Calculations on Ti2WPd (space group P4/mmm) with r²SCAN yield a total DOS at the Fermi energy calculated with SOC of 0.65 per eV per atom.
Calculations on La2RhPd3Sn4 (space group P-4m2) with r²SCAN yield a total DOS at the Fermi energy calculated with SOC of 0.59 per eV per atom.
Calculations on A-site-ordered perovskite Mn<sub>4</sub>Cu<sub>3</sub>BiO<sub>12</sub> with r2SCAN+U yield a total DOS at the Fermi energy calculated with SOC of 0.16 per eV per atom.
Calculations on Ga<sub>3</sub>RhHf<sub>4</sub> (space group Pmm2) with r²SCAN yield a total DOS at the Fermi energy calculated with SOC of 0.52 per eV per atom.
With r²SCAN, we obtain for RuPtAl2 (space group P4/mmm) a total DOS at the Fermi energy calculated with SOC of 0.20 per eV per atom and an atomization energy per atom with SOC of 5.57 eV per atom.
Calculations on Pa<sub>4</sub>LiO<sub>10</sub> (space group I4/m) with r²SCAN yield a total DOS at the Fermi energy calculated with SOC of 0.71 per eV per atom.
Calculations on Au<sub>2</sub>Pd<sub>2</sub>Ca<sub>7</sub> (space group Imm2) with r²SCAN yield a total DOS at the Fermi energy calculated with SOC of 0.46 per eV per atom.
Calculations on Al<sub>2</sub>ZnPt<sub>2</sub> (space group P-3m1) with r²SCAN yield a total DOS at the Fermi energy calculated with SOC of 0.30 per eV per atom and an atomization energy per atom with SOC of 4.67 eV per atom.
Calculations on Mo<sub>2</sub>WTe<sub>4</sub>Se<sub>2</sub> (space group P3m1) with r2SCAN+rVV10 yield a total DOS at the Fermi energy calculated with SOC of 0.014 per eV per atom.
Calculations on Hg·NH3 (space group Aem2) with r2SCAN+rVV10 yield a total DOS at the Fermi energy calculated with SOC of 0.05 per eV per atom.
With r²SCAN, we obtain for Au<sub>5</sub>Pt (space group Cmmm) a total DOS at the Fermi energy calculated with SOC of 0.33 per eV per atom.
Calculations on CuPuAsO (space group P4/nmm) with r²SCAN yield a total DOS at the Fermi energy calculated with SOC of 0.76 per eV per atom.
With r²SCAN, we obtain for AuPt<sub>2</sub>Y<sub>3</sub> (space group P4/mmm) a total DOS at the Fermi energy calculated with SOC of 0.58 per eV per atom.
With r²SCAN, we obtain for LiPa2O5 (space group C2/c) a total DOS at the Fermi energy calculated with SOC of 0.50 per eV per atom.
With r²SCAN, we obtain for CsHg (space group P-1) a total DOS at the Fermi energy calculated with SOC of 0.76 per eV per atom.
With r²SCAN, we obtain for AlWFe<sub>2</sub> (space group P4/mmm) a total DOS at the Fermi energy calculated with SOC of 0.40 per eV per atom and an atomization energy per atom with SOC of 5.13 eV per atom.
With r²SCAN, we obtain for AuNiFe<sub>2</sub>N (space group P4/mmm) a total DOS at the Fermi energy calculated with SOC of 0.40 per eV per atom.
With r2SCAN+rVV10, we obtain for Sc<sub>4</sub>LaTe<sub>6</sub> (space group Cmcm) a total DOS at the Fermi energy calculated with SOC of 0.50 per eV per atom.
With r²SCAN, we obtain for Zn<sub>7</sub>Pt (space group Fm-3m) a total DOS at the Fermi energy calculated with SOC of 0.22 per eV per atom and an atomization energy per atom with SOC of 2.10 eV per atom.
Calculations on Cu5Au7Sn (space group Imm2) with r²SCAN yield a total DOS at the Fermi energy calculated with SOC of 0.28 per eV per atom.
With r²SCAN, we obtain for Ca2ScPt7Si3 (space group I-4m2) a total DOS at the Fermi energy calculated with SOC of 0.24 per eV per atom and an atomization energy per atom with SOC of 5.56 eV per atom.
Calculations on InPt<sub>6</sub>Zr (space group P4/mmm) with r²SCAN yield a total DOS at the Fermi energy calculated with SOC of 0.49 per eV per atom.
Calculations on Pt4Si (space group P4/nmm) with r²SCAN yield a total DOS at the Fermi energy calculated with SOC of 0.43 per eV per atom and an atomization energy per atom with SOC of 5.50 eV per atom.
With r²SCAN, we obtain for Sn<sub>2</sub>AlTi<sub>8</sub> (space group C2/m) a total DOS at the Fermi energy calculated with SOC of 0.70 per eV per atom.